## OsEu$_{2}$Tb [No. 62]
PBE+U results
lattice constant a: 7.667 angstrom
b: 9.808 angstrom
lattice parameter c: 6.586 angstrom